First-principles data

Task: estimate the LDA result for a (103)-oriented surface of Li₃Sr₃Ni₄N₄ (space group #71) (spin polarisation off).
Answer: work function 2.51 eV

Task: estimate the r²SCAN result for a (101̄2)-oriented surface of Mn5Si3-type Zr₅Si₃.
Answer: work function 3.80 eV

Q: What does r²SCAN give for a (110)-oriented surface of Li₂SrAg₂ (space group #123)?
A: The work function is 2.98 eV.

Q: What does r²SCAN give for the (111) surface of Zr12Tl3Sn (space group Pmmm)?
A: The work function is 3.68 eV.

Q: What does r²SCAN+rVV10 give for a (112)-oriented surface of CaZn₂Ge₂ (space group #139)?
A: The work function is 4.22 eV.

Task: estimate the PBEsol result for the (100) surface of Au3In (space group Pmmn).
Answer: work function 4.90 eV

Task: estimate the r²SCAN result for a (110)-oriented surface of Sc₆Co₂In (space group #71).
Answer: work function 3.61 eV

Task: estimate the r²SCAN+rVV10 result for the (10-17) surface of InSnTe2 (space group R-3m).
Answer: work function 4.40 eV